DFT results

| Compound | Space group | Functional | Remark | Result |
|---|---|---|---|---|
| InNiSr₃O₆ | C2/c, No. 15 | r2SCAN+U | - | average nickel spin moment with its induced spin polarisation included 1 Bohr magnetons |
| CoVSc | Imma, No. 74 | r2SCAN meta-GGA | - | average vanadium spin moment with its induced spin polarisation included 0.73 Bohr magnetons; average cobalt spin moment with its induced spin polarisation included 0.20 Bohr magnetons |
| MnCs₃Br₇ | P4/mbm, No. 127 | r2SCAN+U+rVV10 | - | average manganese spin moment with its induced spin polarisation included 3 Bohr magnetons |
| Mo₂GdCsO₈ | P2/c, No. 13 | r2SCAN meta-GGA | - | average gadolinium spin moment with its induced spin polarisation included 7 Bohr magnetons |
| FeH2Cl2 | Cccm | r2SCAN+U+rVV10 | - | average iron spin moment with its induced spin polarisation included 4 Bohr magnetons |
| CuICl₂ | P1̄, No. 2 | r2SCAN meta-GGA | - | average copper spin moment with its induced spin polarisation included 0.97 Bohr magnetons |
| perovskite MnYO₃ | - | r2SCAN+U | - | average manganese spin moment with its induced spin polarisation included 4 Bohr magnetons |
| Fe₂Ba₂OS₂F₂ | I4/mmm, No. 139 | r2SCAN meta-GGA | - | average iron spin moment with its induced spin polarisation included 4 Bohr magnetons |
| IrHfCaO₆ | P3̄1c, No. 163 | r2SCAN meta-GGA | - | average iridium spin moment with its induced spin polarisation included 2.86 Bohr magnetons |
| KCoP3O9 | P-6c2 | r2SCAN+U | - | average cobalt spin moment with its induced spin polarisation included 3 Bohr magnetons |
| Mg₅Y | P4/mmm, No. 123 | r2SCAN meta-GGA | - | average yttrium spin moment with its induced spin polarisation included 0.49 Bohr magnetons |
| Ca₂VP₃O₁₁ | P2₁/c, No. 14 | r2SCAN+U | - | average vanadium spin moment with its induced spin polarisation included 2 Bohr magnetons |
| Li₂Ti₂P₃O₁₂ | Pbcn, No. 60 | r2SCAN+U | - | average titanium spin moment with its induced spin polarisation included 0.50 Bohr magnetons |
| RhNiY₆ | Pmc2₁, No. 26 | r2SCAN meta-GGA | - | average nickel spin moment with its induced spin polarisation included 0.13 Bohr magnetons; average rhodium spin moment with its induced spin polarisation included 0.10 Bohr magnetons |
| Cs2TcCl2F4 | C2/m | r2SCAN+rVV10 | - | average technetium spin moment with its induced spin polarisation included 3 Bohr magnetons |
| Ni₄Ag₃YO₁₂ | Im3̄, No. 204 | r2SCAN meta-GGA | - | average nickel spin moment with its induced spin polarisation included 1 Bohr magnetons |
| Mn₂Na₂O₃ | P4₃2₁2, No. 96 | r2SCAN meta-GGA | - | average manganese spin moment with its induced spin polarisation included 4.83 Bohr magnetons |
| Ba2Sr6MnTi7O22 | Cmm2 | r2SCAN meta-GGA | - | average manganese spin moment with its induced spin polarisation included 4.74 Bohr magnetons |
| MnTl₂Br₅ | P4/mmm, No. 123 | r2SCAN meta-GGA | - | average manganese spin moment with its induced spin polarisation included 3.99 Bohr magnetons |
| CrLi₆Br₈ | I4/mmm, No. 139 | r2SCAN+U | - | average chromium spin moment with its induced spin polarisation included 4 Bohr magnetons |
| PtCoSbO₆ | P4₂nm, No. 102 | r2SCAN+U | - | average cobalt spin moment with its induced spin polarisation included 4 Bohr magnetons |
| Cs2RhVS4 | Fddd | r2SCAN+rVV10 | - | average rhodium spin moment with its induced spin polarisation included 2 Bohr magnetons |
| NbSrF₆ | R3̄m, No. 166 | r2SCAN meta-GGA | - | average niobium spin moment with its induced spin polarisation included 1 Bohr magnetons |
| FeNaO₂ | Pna2₁, No. 33 | r2SCAN meta-GGA | - | average iron spin moment with its induced spin polarisation included 4.62 Bohr magnetons |
| MnTl₂NaBr₅ | Cmc2₁, No. 36 | r2SCAN+U+rVV10 | - | average manganese spin moment with its induced spin polarisation included 5 Bohr magnetons |
| La2Fe2Si2N | C2/m | r2SCAN meta-GGA | - | average iron spin moment with its induced spin polarisation included 2.07 Bohr magnetons |
| FeTaHf | I4mm, No. 107 | r2SCAN meta-GGA | - | average iron spin moment with its induced spin polarisation included 0.86 Bohr magnetons |
| CoSr₂O₄ | Cmce, No. 64 | r2SCAN+U | - | average cobalt spin moment with its induced spin polarisation included 3 Bohr magnetons |
| TcTl₂ClF₅ | I4mm, No. 107 | r2SCAN meta-GGA | - | average technetium spin moment with its induced spin polarisation included 3 Bohr magnetons |
| LiGdO2 | Pnma | r2SCAN meta-GGA | - | average gadolinium spin moment with its induced spin polarisation included 7 Bohr magnetons |
| MnCrV₂ | P4/mmm, No. 123 | r2SCAN meta-GGA | - | average vanadium spin moment with its induced spin polarisation included 1.64 Bohr magnetons; average chromium spin moment with its induced spin polarisation included 1.87 Bohr magnetons; average manganese spin moment with its induced spin polarisation included 2.07 Bohr magnetons |
| CuFeLaC | P4/nmm, No. 129 | r2SCAN meta-GGA | With all its spins parallel, the crystal lies 36 meV per spin above this order in r2SCAN, which is far less than in the model. So its spins don't follow the model, and none of these values can be relied on | average iron spin moment with its induced spin polarisation included 1.06 Bohr magnetons |